Compound  Symmetry  System  Method  Remark  Result  experiment
K3ScSi2O7  P63/mmc, #194  -  r2SCAN+rVV10  -  formation energy per atom -2.96 eV/atom  -
chalcopyrite CuGaTe2  -  temperature: 300, carriers: holes, doping: 19  AMSET in r2SCAN with spin-orbit coupling  -  hole mobility at 300 K (AMSET) 267 cm² V⁻¹ s⁻¹; AMSET-predicted Seebeck coefficient α at nh = 10¹⁹ cm⁻³ and T = 300 K 258 μV K⁻¹; peak thermoelectric power factor (PF) for holes calculated with AMSET at 300 K 25.0 μW/(cm K²)  hole mobility 50 cm²/(V s) (1e+18 carriers per cm³, 298 K, p-type)
MgNb2Al4  I4/mmm, #139  -  r2SCAN  -  volume per atom 18.0 Å³ per atom  -
BiMoO4  P21/c, #14  -  r2SCAN  -  net spin moment 0.17 μB/atom  -
Zr2ReFe3  R-3m, #166  -  r2SCAN  -  formation energy per atom -0.21 eV/atom  -
Sc2Ni3Ga5  Cmc21, #36  -  r2SCAN  -  ρ 6.86 g/cm³; decomposition energy (negative if stable) 50 meV/atom; cohesion energy 4.19 eV/atom; density of states at the Fermi level 0.40 per eV per atom  -
Sr3Sc4O9  R3, #146  -  r2SCAN  -  net spin moment 0.00 μB/atom  -
GdTe  Fm-3m  -  r2SCAN  -  max. atomic moment 7.15 μ_B; spontaneous magnetization 0.00 T; modulus of the electron spin polarization P(EF) 0.00 %; ferromagnetic stabilization energy relative to the lowest competing magnetic order -55.1 meV per magnetic atom  -
Y16FeSe15S16  P1, #1  -  r2SCAN  the magnetic order is undecided  max. atomic moment 2.92 μ_B; spontaneous magnetization 0.03 T; modulus of the electron spin polarization P(EF) 9 %; ferromagnetic stabilization energy relative to the lowest competing magnetic order 0.0 meV per magnetic atom  -
Cu16MnGa15Se24S8  P1  -  r2SCAN  -  net spin moment 0.06 μB/atom  -
Zr3O2  R-3c, #167  (11-23) face  PBEsol  -  specific surface energy 1.72 J/m2  -
Zn16AsSe15  Cm  -  r2SCANh  -  theoretical bandgap 0.00 eV  -